Q: What does DFT-PBE give for the (10-10) surface plane of WZ indium monoarsenide (film 11.3 angstroms in thickness)?
A: The surface energy per unit area is 0.38 J/m².
As measured, InAs (F-43m) has a surface energy of 0.43 J/m² (single crystal, (110) face, indentation).

Task: estimate the DFT-PBEsol result for the (001) surface plane of CrB-type tantalum monoboride (film 4.7 angstroms in thickness).
Answer: surface energy per unit area 3.85 J/m²

Q: What does DFT (LDA) give for the (100) surface plane of Pd2Ni5 (C2/m) (film 12.0 angstroms in thickness) (remark: doubtful: it includes the strain energy of another functional's geometry)?
A: The surface energy per unit area is 2.95 J/m².

Q: What does DFT-PBEsol give for the (100) surface plane of CrFeAs (P4/nmm) (film 7.1 angstroms in thickness) (remark: doubtful)?
A: The surface energy per unit area is 2.12 J/m².

Task: estimate the DFT-PBEsol result for the (100) surface of PbSbS2Br (C2/m) (13.7 Å film).
Answer: surface energy per unit area 0.22 J/m²

Task: estimate the DFT-PBE result for the (010) surface plane of ordered Mg0.25Zn0.75O (Cm) (film 8.2 angstroms in thickness).
Answer: surface energy per unit area 1.00 J/m²

Q: What does DFT-PBEsol give for the (11-20) surface plane of iron monoantimonide (FeSb) (P63/mmc) (film 8.0 angstroms in thickness) (remark: doubtful: it includes the strain energy of another functional's geometry)?
A: The surface energy per unit area is 1.54 J/m².

Task: estimate the PET-OMat-S (machine-learned potential) result for the (010) surface of PdNiSi2 (Pmn21) (10.7 Å film).
Answer: surface energy per unit area 1.45 J/m²

Task: estimate the DFT (LDA) result for the (110) surface plane of TiMoN (I41md) (film 7.4 angstroms in thickness) (remark: doubtful: it includes the strain energy of another functional's geometry).
Answer: surface energy per unit area 3.15 J/m²

Q: What does DFT-PBE give for the (11-20) surface plane of manganese bismuthide (MnBi) (P63/mmc) (film 6.5 angstroms in thickness)?
A: The surface energy per unit area is 0.77 J/m².

Q: What does DFT-PBE give for the (110) surface plane of hafnium(IV) silicate (HfSiO4) (F-43m) (film 5.8 angstroms in thickness) (remark: doubtful: it includes the strain energy of another functional's geometry)?
A: The surface energy per unit area is 1.51 J/m².

Q: What does DFT-PBEsol give for the (100) surface plane of titanium monosilicide (TiSi) (Cmmm) (film 9.0 angstroms in thickness)?
A: The surface energy per unit area is 1.79 J/m².

Q: What does DFT-PBE give for the (010) surface plane of WGeSi (Cmcm) (film 8.1 angstroms in thickness)?
A: The surface energy per unit area is 1.78 J/m².

Task: estimate the DFT-PBEsol result for the (110) surface plane of tetrataenite (NiFe) (film 7.1 angstroms in thickness) (remark: doubtful: it includes the strain energy of another functional's geometry).
Answer: surface energy per unit area 3.01 J/m²

Q: What does DFT-PBEsol give for the (110) surface of zinc-blende GaP (F-43m) (17.3 Å film)?
A: The surface energy per unit area is 0.89 J/m².
Measurements on it find a surface energy of 1.5 J/m² (single crystal, (110) face, indentation bend fracture).

Q: What does DFT (LDA) give for the (10-11) surface plane of Cu4Al (R-3m) (film 4.5 angstroms in thickness) (remark: doubtful: it includes the strain energy of another functional's geometry)?
A: The surface energy per unit area is 1.61 J/m².

Task: estimate the PET-OMat-S (machine-learned potential) result for the (010) surface plane of Ni3P2Cl2 (C2/m) (film 6.3 angstroms in thickness).
Answer: surface energy per unit area 0.40 J/m²

Q: What does DFT-PBEsol give for the (100) surface of rutile HfO2 (P42/mnm) (12.1 Å film) (remark: doubtful: it includes the strain energy of another functional's geometry)?
A: The surface energy per unit area is 1.39 J/m².

Q: What does DFT-r2SCAN give for the (11-20) surface plane of ordered In0.6Ga0.4P0.4As0.6 (R3m) (film 8.2 angstroms in thickness)?
A: The surface energy per unit area is 0.59 J/m².

Q: What does DFT-PBEsol give for the (100) surface plane of CuZnAl4 (I422) (film 9.3 angstroms in thickness) (remark: doubtful: it includes the strain energy of another functional's geometry)?
A: The surface energy per unit area is 1.20 J/m².

Task: estimate the DFT-PBEsol result for the (010) surface plane of ordered Ge0.5Si0.5O2 (P21212) (film 7.0 angstroms in thickness) (remark: doubtful: it includes the strain energy of another functional's geometry).
Answer: surface energy per unit area 1.43 J/m²

Q: What does SevenNet-0 (machine-learned potential) give for the (010) surface plane of YInScAlN4 (Cm) (film 7.0 angstroms in thickness)?
A: The surface energy per unit area is 0.99 J/m².

Task: estimate the DFT (LDA) result for the (0001) surface plane of hcp metallic silver (film 16.4 angstroms in thickness) (remark: doubtful: it includes the strain energy of another functional's geometry).
Answer: surface energy per unit area 1.17 J/m²
Experiment gives Ag (Fm-3m) a mean surface energy of 1.14 J/m².

Task: estimate the DFT-PBEsol result for the (110) surface plane of B2 AgSc (film 7.2 angstroms in thickness).
Answer: surface energy per unit area 1.29 J/m²